Simulation summary

When electrons in the conduction band of Br3CdRb [#62] is calculated with HSE06 + spin-orbit coupling, the Seebeck coefficient at 600 K and a carrier concentration of 1e+18 cm⁻³ is -443 uV/K, the Seebeck coefficient at 600 K and a carrier concentration of 1e+19 cm⁻³ is -249 uV/K and the Seebeck coefficient at 600 K and a carrier concentration of 1e+20 cm⁻³ is -90 uV/K.
We ran HSE06 + spin-orbit coupling on valence-band holes in olivine-type Ca2S4Si and found that its Seebeck coefficient at 600 K and a carrier concentration of 1e+18 cm⁻³ is 679 uV/K, its Seebeck coefficient at 600 K and a carrier concentration of 1e+19 cm⁻³ is 481 uV/K, its Seebeck coefficient at 600 K and a carrier concentration of 1e+20 cm⁻³ is 284 uV/K and its Seebeck coefficient at 600 K and a carrier concentration of 1e+21 cm⁻³ is 107 uV/K.
We ran HSE06 + spin-orbit coupling on valence-band holes in alpha-AlLiO2 [#166] and found that its Seebeck coefficient at 600 K and a carrier concentration of 1e+18 cm⁻³ is 803 uV/K, its Seebeck coefficient at 600 K and a carrier concentration of 1e+19 cm⁻³ is 605 uV/K, its Seebeck coefficient at 600 K and a carrier concentration of 1e+20 cm⁻³ is 407 uV/K and its Seebeck coefficient at 600 K and a carrier concentration of 1e+21 cm⁻³ is 216 uV/K.
We ran HSE06 + spin-orbit coupling on valence-band holes in Bi2CaO4 [#74] and found that its Seebeck coefficient at 600 K and a carrier concentration of 1e+18 cm⁻³ is 695 uV/K, its Seebeck coefficient at 600 K and a carrier concentration of 1e+19 cm⁻³ is 497 uV/K, its Seebeck coefficient at 600 K and a carrier concentration of 1e+20 cm⁻³ is 301 uV/K and its Seebeck coefficient at 600 K and a carrier concentration of 1e+21 cm⁻³ is 118 uV/K.
When electrons in the conduction band of S4SiSn2 [#14] is calculated with r2SCAN + spin-orbit coupling, the Seebeck coefficient at 600 K and a carrier concentration of 1e+18 cm⁻³ is -672 uV/K, the Seebeck coefficient at 600 K and a carrier concentration of 1e+19 cm⁻³ is -474 uV/K, the Seebeck coefficient at 600 K and a carrier concentration of 1e+20 cm⁻³ is -278 uV/K and the Seebeck coefficient at 600 K and a carrier concentration of 1e+21 cm⁻³ is -95 uV/K.
When valence-band holes in Ba2HfS4 [#139] is calculated with r2SCAN + spin-orbit coupling (remark: The undoped crystal's own electrons and holes change the coefficient by 10 μV/K or more up to 10¹⁸ per cm³ at 900 K, and the second set's often at heavier doping and lower temperature too. Those values hang on the gap, and on giving electrons and holes the same relaxation time. r2SCAN usually makes a gap too narrow. HSE06 gives these bands a gap of 1.62 eV), the Seebeck coefficient at 600 K and a carrier concentration of 1e+18 cm⁻³ is 733 uV/K, the Seebeck coefficient at 600 K and a carrier concentration of 1e+19 cm⁻³ is 535 uV/K, the Seebeck coefficient at 600 K and a carrier concentration of 1e+20 cm⁻³ is 340 uV/K and the Seebeck coefficient at 600 K and a carrier concentration of 1e+21 cm⁻³ is 166 uV/K.
We ran HSE06 + spin-orbit coupling on electrons in Mg2SnF6 [P-31m] and found that its Seebeck coefficient at 600 K and a carrier concentration of 1e+18 cm⁻³ is -660 uV/K, its Seebeck coefficient at 600 K and a carrier concentration of 1e+19 cm⁻³ is -464 uV/K, its Seebeck coefficient at 600 K and a carrier concentration of 1e+20 cm⁻³ is -279 uV/K and its Seebeck coefficient at 600 K and a carrier concentration of 1e+21 cm⁻³ is -124 uV/K.
We ran r2SCAN + spin-orbit coupling on valence-band holes in P2Pd3S8 [#164] and found that its Seebeck coefficient at 600 K and a carrier concentration of 1e+18 cm⁻³ is 688 uV/K, its Seebeck coefficient at 600 K and a carrier concentration of 1e+19 cm⁻³ is 491 uV/K, its Seebeck coefficient at 600 K and a carrier concentration of 1e+20 cm⁻³ is 298 uV/K and its Seebeck coefficient at 600 K and a carrier concentration of 1e+21 cm⁻³ is 135 uV/K.
When electrons in Cs2AgSbCl6 double perovskite [Fm-3m] is calculated with HSE06 + spin-orbit coupling, the Seebeck coefficient at 600 K and a carrier concentration of 1e+18 cm⁻³ is -577 uV/K, the Seebeck coefficient at 600 K and a carrier concentration of 1e+19 cm⁻³ is -379 uV/K, the Seebeck coefficient at 600 K and a carrier concentration of 1e+20 cm⁻³ is -191 uV/K and the Seebeck coefficient at 600 K and a carrier concentration of 1e+21 cm⁻³ is -54 uV/K.
We ran r2SCAN + spin-orbit coupling on valence-band holes in In2Te6Zn3 [#146] (remark: The undoped crystal's own electrons and holes change the coefficient by 10 μV/K or more up to 10¹⁸ per cm³ at 900 K, and the second set's often at heavier doping and lower temperature too. Those values hang on the gap, and on giving electrons and holes the same relaxation time. r2SCAN usually makes a gap too narrow. HSE06 gives these bands a gap of 1.25 eV) and found that its Seebeck coefficient at 600 K and a carrier concentration of 1e+18 cm⁻³ is 574 uV/K, its Seebeck coefficient at 600 K and a carrier concentration of 1e+19 cm⁻³ is 377 uV/K, its Seebeck coefficient at 600 K and a carrier concentration of 1e+20 cm⁻³ is 189 uV/K and its Seebeck coefficient at 600 K and a carrier concentration of 1e+21 cm⁻³ is 57 uV/K.
We ran r2SCAN + spin-orbit coupling on electrons in Sr3SbN [P63/mmc] and found that its Seebeck coefficient at 600 K and a carrier concentration of 1e+18 cm⁻³ is -597 uV/K, its Seebeck coefficient at 600 K and a carrier concentration of 1e+19 cm⁻³ is -400 uV/K, its Seebeck coefficient at 600 K and a carrier concentration of 1e+20 cm⁻³ is -212 uV/K and its Seebeck coefficient at 600 K and a carrier concentration of 1e+21 cm⁻³ is -72 uV/K.
We ran r2SCAN + spin-orbit coupling on valence-band holes in xenotime O4PY [#141] and found that its Seebeck coefficient at 600 K and a carrier concentration of 1e+18 cm⁻³ is 801 uV/K, its Seebeck coefficient at 600 K and a carrier concentration of 1e+19 cm⁻³ is 603 uV/K, its Seebeck coefficient at 600 K and a carrier concentration of 1e+20 cm⁻³ is 407 uV/K and its Seebeck coefficient at 600 K and a carrier concentration of 1e+21 cm⁻³ is 228 uV/K.
When electrons in the conduction band of Cr2MgO8Sr [#164] is calculated with r2SCAN + spin-orbit coupling (remark: The electrons are so heavy that they may hop rather than move in bands, which the calculation assumes), the Seebeck coefficient at 600 K and a carrier concentration of 1e+18 cm⁻³ is -838 uV/K, the Seebeck coefficient at 600 K and a carrier concentration of 1e+19 cm⁻³ is -640 uV/K, the Seebeck coefficient at 600 K and a carrier concentration of 1e+20 cm⁻³ is -441 uV/K and the Seebeck coefficient at 600 K and a carrier concentration of 1e+21 cm⁻³ is -241 uV/K.
We ran r2SCAN + spin-orbit coupling on holes in YTiO3F [C2/m] and found that its Seebeck coefficient at 600 K and a carrier concentration of 1e+18 cm⁻³ is 833 uV/K, its Seebeck coefficient at 600 K and a carrier concentration of 1e+19 cm⁻³ is 635 uV/K, its Seebeck coefficient at 600 K and a carrier concentration of 1e+20 cm⁻³ is 436 uV/K and its Seebeck coefficient at 600 K and a carrier concentration of 1e+21 cm⁻³ is 239 uV/K.
When valence-band holes in C6H6AgBF4N4 [#7] is calculated with r2SCAN + spin-orbit coupling, the Seebeck coefficient at 600 K and a carrier concentration of 1e+18 cm⁻³ is 690 uV/K, the Seebeck coefficient at 600 K and a carrier concentration of 1e+19 cm⁻³ is 492 uV/K, the Seebeck coefficient at 600 K and a carrier concentration of 1e+20 cm⁻³ is 295 uV/K and the Seebeck coefficient at 600 K and a carrier concentration of 1e+21 cm⁻³ is 110 uV/K.
We ran HSE06 + spin-orbit coupling on valence-band holes in H5K3Pd [#127] and found that its Seebeck coefficient at 600 K and a carrier concentration of 1e+18 cm⁻³ is 676 uV/K, its Seebeck coefficient at 600 K and a carrier concentration of 1e+19 cm⁻³ is 478 uV/K, its Seebeck coefficient at 600 K and a carrier concentration of 1e+20 cm⁻³ is 286 uV/K and its Seebeck coefficient at 600 K and a carrier concentration of 1e+21 cm⁻³ is 125 uV/K.
We ran HSE06 + spin-orbit coupling on holes in ScInF6 [R-3] (remark: The holes are so heavy that they may hop rather than move in bands, which the calculation assumes) and found that its Seebeck coefficient at 600 K and a carrier concentration of 1e+18 cm⁻³ is 889 uV/K, its Seebeck coefficient at 600 K and a carrier concentration of 1e+19 cm⁻³ is 691 uV/K, its Seebeck coefficient at 600 K and a carrier concentration of 1e+20 cm⁻³ is 493 uV/K and its Seebeck coefficient at 600 K and a carrier concentration of 1e+21 cm⁻³ is 294 uV/K.
We ran HSE06 + spin-orbit coupling on valence-band holes in alpha-BaO8P2Ti and found that its Seebeck coefficient at 600 K and a carrier concentration of 1e+18 cm⁻³ is 762 uV/K, its Seebeck coefficient at 600 K and a carrier concentration of 1e+19 cm⁻³ is 564 uV/K, its Seebeck coefficient at 600 K and a carrier concentration of 1e+20 cm⁻³ is 366 uV/K and its Seebeck coefficient at 600 K and a carrier concentration of 1e+21 cm⁻³ is 172 uV/K.
We ran r2SCAN + spin-orbit coupling on valence-band holes in B2CaO6Zr [#148] and found that its Seebeck coefficient at 600 K and a carrier concentration of 1e+18 cm⁻³ is 792 uV/K, its Seebeck coefficient at 600 K and a carrier concentration of 1e+19 cm⁻³ is 594 uV/K, its Seebeck coefficient at 600 K and a carrier concentration of 1e+20 cm⁻³ is 396 uV/K and its Seebeck coefficient at 600 K and a carrier concentration of 1e+21 cm⁻³ is 204 uV/K.
When electrons in the conduction band of NASICON-type O12P3RbSn2 is calculated with HSE06 + spin-orbit coupling, the Seebeck coefficient at 600 K and a carrier concentration of 1e+18 cm⁻³ is -497 uV/K, the Seebeck coefficient at 600 K and a carrier concentration of 1e+19 cm⁻³ is -302 uV/K and the Seebeck coefficient at 600 K and a carrier concentration of 1e+20 cm⁻³ is -127 uV/K.
We ran r2SCAN + spin-orbit coupling on holes in CsBaPS4 [Pnma] and found that its Seebeck coefficient at 600 K and a carrier concentration of 1e+18 cm⁻³ is 682 uV/K, its Seebeck coefficient at 600 K and a carrier concentration of 1e+19 cm⁻³ is 484 uV/K, its Seebeck coefficient at 600 K and a carrier concentration of 1e+20 cm⁻³ is 285 uV/K and its Seebeck coefficient at 600 K and a carrier concentration of 1e+21 cm⁻³ is 95 uV/K.
We ran r2SCAN + spin-orbit coupling on valence-band holes in alpha-O7V2Zn2 [#15] and found that its Seebeck coefficient at 600 K and a carrier concentration of 1e+18 cm⁻³ is 724 uV/K, its Seebeck coefficient at 600 K and a carrier concentration of 1e+19 cm⁻³ is 526 uV/K, its Seebeck coefficient at 600 K and a carrier concentration of 1e+20 cm⁻³ is 328 uV/K and its Seebeck coefficient at 600 K and a carrier concentration of 1e+21 cm⁻³ is 135 uV/K.
We ran r2SCAN+U + spin-orbit coupling on electrons in the conduction band of layered CoLiO2 [#166] and found that its Seebeck coefficient at 600 K and a carrier concentration of 1e+18 cm⁻³ is -823 uV/K, its Seebeck coefficient at 600 K and a carrier concentration of 1e+19 cm⁻³ is -625 uV/K, its Seebeck coefficient at 600 K and a carrier concentration of 1e+20 cm⁻³ is -427 uV/K and its Seebeck coefficient at 600 K and a carrier concentration of 1e+21 cm⁻³ is -236 uV/K.
When electrons in the conduction band of AlPd [#198] is calculated with HSE06 + spin-orbit coupling, the Seebeck coefficient at 600 K and a carrier concentration of 1e+18 cm⁻³ is 26 uV/K, the Seebeck coefficient at 600 K and a carrier concentration of 1e+19 cm⁻³ is 26 uV/K, the Seebeck coefficient at 600 K and a carrier concentration of 1e+20 cm⁻³ is 25 uV/K and the Seebeck coefficient at 600 K and a carrier concentration of 1e+21 cm⁻³ is 22 uV/K.